Task: estimate the r²SCAN result for Ta4NbGe3 (space group I4/mcm).
Answer: DOS at the Fermi level 0.42 per eV per atom

Task: estimate the r2SCAN+rVV10 result for ZrLaSb$_3$ (space group Pbcm, #57).
Answer: DOS at the Fermi level 0.42 per eV per atom

Q: What does r2SCAN+U give for Ce$_3$Na$_5$O$_8$ (space group R$\bar{3}$m, #166)?
A: The DOS at the Fermi level is 0.58 per eV per atom.

Task: estimate the r²SCAN result for InAgPdBa (space group R3m, #160).
Answer: DOS at the Fermi level 0.52 per eV per atom

Q: What does r²SCAN give for ZnNi$_6$La$_2$Ge (space group C2/m, #12)?
A: The DOS at the Fermi level is 0.62 per eV per atom.

Task: estimate the r2SCAN+rVV10 result for CsPdPaSe3 (space group P21/m).
Answer: DOS at the Fermi level 0.40 per eV per atom

Task: estimate the r2SCAN+rVV10 result for TaSbSe$_4$ (space group C2/m, #12).
Answer: DOS at the Fermi level 0.18 per eV per atom

Task: estimate the r²SCAN result for Cu$_2$Pt$_8$Co (space group C2/m, #12).
Answer: DOS at the Fermi level 0.81 per eV per atom